Calculated properties

When a film of TiS₃(001) on cubic SrZrO₃(110) is calculated with r²SCAN+rVV10, the work of separation is 0.466 J/m², the minimum atom–atom distance between film and substrate is 2.94 Å and the interfacial dipole is -0.242 eV.